Simulation summary

scalar-relativistic r²SCAN gives an isolated pair of neutral Fe and Xe atoms (lowest electronic state found, relative to the separate atoms) (remark: not checked against measurements) an energy relative to the separated atoms at R = 0.3 Å of 8680.5 eV, an energy relative to the separated atoms at R = 0.35 Å of 5863.7 eV, an energy relative to the separated atoms at R = 0.4 Å of 4112.9 eV, an energy relative to the separated atoms at R = 0.45 Å of 2948.8 eV, an energy relative to the separated atoms at R = 0.5 Å of 2110.4 eV and an energy relative to the separated atoms at R = 0.6 Å of 1135.6 eV.

scalar-relativistic r²SCAN gives an isolated pair of neutral Sc and Ti atoms (lowest electronic state found, relative to the separate atoms) (remark: not checked against measurements) an energy relative to the separated atoms at R = 0.2 Å of 8853.9 eV, an energy relative to the separated atoms at R = 0.25 Å of 5567.3 eV, an energy relative to the separated atoms at R = 0.3 Å of 3649.1 eV, an energy relative to the separated atoms at R = 0.35 Å of 2469.9 eV, an energy relative to the separated atoms at R = 0.4 Å of 1720.4 eV and an energy relative to the separated atoms at R = 0.45 Å of 1238.4 eV.

scalar-relativistic MP2 gives a pair of neutral Ni and Ag atoms in vacuum (zero of energy at infinitely separated atoms, lowest electronic state obtained) (remark: not checked against measurements) an energy relative to the separated atoms at R = 0.9 Å of 216.3 eV, an energy relative to the separated atoms at R = 1 Å of 136.3 eV, an energy relative to the separated atoms at R = 1.1 Å of 86.51 eV, an energy relative to the separated atoms at R = 1.2 Å of 54.92 eV, an energy relative to the separated atoms at R = 1.4 Å of 21.47 eV and an energy relative to the separated atoms at R = 1.5 Å of 12.92 eV.

scalar-relativistic Hartree-Fock predicts that a pair of neutral As and Hf atoms in vacuum (zero of energy at infinitely separated atoms, lowest electronic state obtained) (remark: not checked against measurements; lacks spin-orbit coupling, which matters here) has an energy relative to the separated atoms at R = 1.6 Å of 15.01 eV, an energy relative to the separated atoms at R = 1.8 Å of 5.539 eV, an energy relative to the separated atoms at R = 2 Å of 1.313 eV and an energy relative to the separated atoms at R = 2.2 Å of -0.165 eV.